Computed values

Within DFT (r2SCAN), an orthorhombic MoB(010) slab (outermost layer B, subsurface Mo) is found to have a work function of 4.60 eV.
Within DFT (r2SCAN), a NiPt2(001) slab (I4/mmm) (outermost layer Pt, subsurface Ni) is found to have a work function of 5.51 eV.
Within DFT (r2SCAN), a HfZr2IrAu2Al3(011) slab (Amm2) (outermost layer Al, subsurface ZrIrAl, Al, Au and Hf) is found to have a work function of 4.12 eV.
a Sc8Te3(20-1) slab (C2/m) (outermost layer ScTe, subsurface Sc) was studied in DFT (r2SCAN), where its work function equals 3.46 eV.
a ZrRh2Pt(100) slab (P4/mmm) (outermost layer half a plane of RhPt, subsurface ZrRh) was studied in DFT (r2SCAN), where its work function equals 4.41 eV.
a La8SnBi5(101) slab (I-4) (outermost layer Bi, subsurface La, Bi and 2 La) was studied in r2SCAN+rVV10, where its work function equals 3.58 eV.
The (101) surface of Zr2CuSb3 (P-4m2) (ending in Sb over Cu) was studied in DFT (r2SCAN), where its work function equals 4.69 eV.
a Ti6Sn2O(0001) slab (P-3m1) (outermost layer Sn, subsurface 3 Ti) was studied in DFT (r2SCAN), where its work function equals 4.18 eV.
an antifluorite Rh2P(100) slab (outermost layer P, subsurface 2 Rh) was studied in DFT (r2SCAN), where its work function equals 4.84 eV.
Within DFT (r2SCAN), a LuCuIn(10-10) slab (P-62m) (outermost layer half a plane of LuCuIn, subsurface In) is found to have a work function of 4.05 eV.
Within DFT (r2SCAN), a HfMnGe(11-21) slab (P-62m) (outermost layer 2 Ge, subsurface 2 Hf) is found to have a work function of 4.37 eV.
a Heusler ScNi2In(100) slab (outermost layer 2 Ni, subsurface ScIn) was studied in DFT (r2SCAN), where its work function equals 4.44 eV.
a Sc5As4Se(011) slab (Immm) (outermost layer Sc, subsurface As, Sc, As, Sc, As, Sc and As) was studied in DFT (r2SCAN), where its work function equals 3.09 eV.
a La4Co3MnO12(100) slab (P-1) (outermost layer O, subsurface O and O) was studied in DFT (r2SCAN), where its work function equals 4.74 eV.
a L21 ScAg2In(111) slab (outermost layer Ag, subsurface In) was studied in DFT (r2SCAN), where its work function equals 3.82 eV.
a Mn4As3(100) slab (C2/m) (outermost layer half a plane of Mn, subsurface As) was studied in DFT (r2SCAN), where its work function equals 4.40 eV.